First-principles data

At the DFT (PBEsol) level, magnesium diffusing along a symmetric Σ3 (112)[1-10] tilt boundary in FCC copper (remark: the same calculation in r2SCAN missed its lab check) shows an activation energy for diffusion along [1-10] (including any defect formation energy) of 1.22 eV, an activation energy for diffusion along [11-1] (including any defect formation energy) of 1.72 eV, an activation energy in the easiest direction minus the bulk value of -0.66 eV and an activation enthalpy of s·δ·D_gb relative to volume diffusion, lowest-energy direction of -0.98 eV.